{"compound": "Mo(PF2)(PF3)3(a) → Mo(PF2)(PF3)2(a) + PF3(a) on the molybdenum (110) surface", "method": "r2SCAN+rVV10//rev-vdW-DF2", "remark": "the same calculation in rev-vdW-DF2 missed its lab check; no saddle, as the path falls straight to the products", "barrier along the proposed path, relative to the adsorbed reactant [eV]": 0.41}
{"compound": "isolated system of one neutral hydrogen atom and one neutral molybdenum atom", "system": "lowest state found, φ defined by V(r) = (Z_1Z_2e²/4πε_0r)φ(r)", "method": "scalar-relativistic r2SCAN", "remark": "not checked against measurements", "screening function at an interatomic distance of 0.6 Å": 0.0628, "screening function at an interatomic distance of 0.7 Å": 0.0426, "screening function at an interatomic distance of 0.8 Å": 0.0287, "screening function at an interatomic distance of 0.9 Å": 0.0188, "screening function at an interatomic distance of 1 Å": 0.0115, "screening function at an interatomic distance of 1.1 Å": 0.00600}
{"compound": "surface-bound WCl3 on silicon-terminated tetragonal WSi2(112)", "method": "detailed balance with unit sticking on RPBE//rev-vdW-DF2", "remark": "the same calculation in rev-vdW-DF2 missed its lab check on binding energies", "log10 k_des(200 °C) in s⁻¹": -22.4, "log10 k_des(300 °C) in s⁻¹": -15.4, "log10 k_des(400 °C) in s⁻¹": -10.5}
{"compound": "amorphous mixed oxide of indium, gallium and zinc in the atomic proportions 2:1:3", "system": "O atom (bonded to 1 In, 1 Ga and 1 Zn; 2.83 Å from the defect) at interstitial H (charge +1; as a hydroxyl; nearest metals Zn at 2.5 Å, Zn at 2.5 Å, In at 2.7 Å, Zn at 2.7 Å and In at 3.0 Å)", "method": "HSE06 on r2SCAN geometries", "remark": "such values missed their lab check; a learned potential made the glass; the sign means little, as η is near 1", "¹⁷O quadrupole coupling constant (C_Q) [MHz]": 5.07}
{"compound": "low-density non-crystalline InGaZnO4 (mass density 5.53 g/cm³)", "system": "Zn atom (bonded to 5 O; to 4 O without the defect; 2.33 Å from the defect) at interstitial H (charge -1; as a hydroxyl; nearest metals Zn at 2.3 Å, In at 2.6 Å, Zn at 2.9 Å, In at 2.9 Å and Ga at 2.9 Å)", "method": "DFT-r2SCAN", "remark": "such values missed their lab check; a learned potential made the glass; metals trap two of the electrons, and in HSE06 such forms are almost never as stable as charge +1", "⁶⁷Zn quadrupole coupling constant (C_Q) [MHz]": -15.2, "asymmetry parameter η of the electric field gradient tensor": 0.24}
{"compound": "amorphous In-Ga-Zn oxide (In:Ga:Zn = 1:3:2)", "system": "O atom (bonded to 1 In and 2 Ga at 1.84 to 2.16 Å), defect-free, quenched sample 4", "method": "HSE06 on r2SCAN geometries", "remark": "such values missed their lab check; a learned potential made the glass", "¹⁷O quadrupole coupling constant (C_Q) [MHz]": 5.61}
{"compound": "AsNb", "space_group": "I4_1md", "system": "freestanding 1.21-nm-thick (100)-oriented thin film, 7-atomic-layer-thick film", "method": "PBEsol + non-self-consistent spin-orbit coupling on rescaled r2SCAN geometries", "remark": "functionals differ widely on its moments", "g(EF), electronic density of states per atom at the Fermi level [states/(eV atom)]": 0.580}
{"compound": "amorphous mixed oxide of indium, gallium and zinc in the atomic proportions 3:1:2", "system": "In atom (neighbours O at 2.13, 2.13, 2.17, 2.21 and 2.23 Å; H at 1.87 Å; nearest metal Ga at 3.12 Å; 1.87 Å from the defect) at interstitial H (charge 0; as H on metal; nearest metals Zn at 1.7 Å, In at 1.9 Å, In at 2.8 Å, Zn at 2.9 Å and Zn at 3.0 Å)", "method": "HSE06 on r2SCAN geometries", "remark": "a learned potential made the glass; the structure isn't a minimum in HSE06; this method's Ga and In couplings were 30 to 70% too small in two measured radicals; the isotropic part lacks core polarization; this form is never the stable one in HSE06", "A_iso(¹¹⁵In) [MHz]": -96.0, "smallest-magnitude eigenvalue of the In-115 hyperfine matrix [MHz]": -41.0, "¹¹⁵In hyperfine coupling tensor principal component (intermediate in magnitude) [MHz]": -122, "principal hyperfine parameter Aii of ¹¹⁵In (largest in magnitude) [MHz]": -126}
{"compound": "amorphous indium-gallium oxide (2:1 In:Ga)", "system": "O atom (bonded to 3 In; 3.41 Å from the defect) at an O vacancy (charge +2; the missing O was bonded to 3 In and 1 Ga; nearest metals Ga at 2.1 Å, In at 2.2 Å, In at 2.6 Å, In at 2.6 Å and Ga at 3.3 Å)", "method": "HSE06 on r2SCAN geometries", "remark": "such values missed their lab check; a learned potential made the glass", "¹⁷O quadrupole coupling constant (C_Q) [MHz]": 5.65}
{"compound": "interstitial Co in organosilicate glass (SiCOH) with a CH3/Si ratio of 2/3", "system": "charge state 0, averaged over cells", "method": "DD-PBE0 on r2SCAN geometries", "remark": "not checked against measurements; the glass is a bond-switching model; charge or spin leaves the guest in some cells; an electronic state is unsure; a lower path may be missing; a saddle is unconfirmed", "overall barrier to travel 10 Å from the most stable position [eV]": 2.72}
{"compound": "gas-phase dissociative electron attachment e⁻ + MeNHNH2 → NH2NHCH2⁻ (as loosely held pieces) + H", "system": "parent molecule: methylhydrazine", "method": "CCSD(T)//ωB97X-D3(BJ)", "remark": "not checked against measurements", "reaction threshold energy from thermochemistry at 0 K [eV]": 2.41}
{"compound": "gas-phase reaction Ta(NMe2)5 + NH3 → Ta(NH2)(NMe2)4 + HNMe2", "method": "PBE0-D3(BJ)", "size of the imaginary frequency along the reaction coordinate at the transition state [cm^-1]": 1150, "d(N-H) of the breaking bond in the transition state [Å]": 1.237, "d(Ta-N) of the breaking bond in the transition state [Å]": 2.319, "forming N-H bond length in the transition state [Å]": 1.346, "forming Ta-N bond length in the transition state [Å]": 2.269}